First-principles data

According to our DFT code (r²SCAN, Freysoldt), HfO₂:Nb,Sr with a 3-fold VO beside both dopants (Δμ(O) = −2 eV) has a thermal ionisation energy of the first trapped electron of 1.86 eV, an effective Hubbard U of the defect of 0.527 eV and an EB of 2.25 eV.
According to VASP (PBEsol, Makov-Payne), threefold-coordinated F next to Ge in ZrO₂ at Δμ(O) = −3.7 eV has a thermal ionisation energy of the first trapped electron of 1.07 eV, an optical trap depth of the first electron of 2.36 eV and an EB of 0.0953 eV.